Calculated properties

TiMo3CN3 (P3m1) by DFT-r2SCAN => formation energy from the elements -0.7 eV/atom